First-principles data

With DD-RSH-CAM+SOC, we obtain for MgAl2SnO6 (P-3m1, no. 164) (constrained to the MgGa2SnO6 lattice) a calculated band gap of 2.9 eV.
With r2SCAN+D3(BJ), we obtain for ZnCdSn3O8 (Cm, no. 8) an electron effective mass of 0.25 m_e.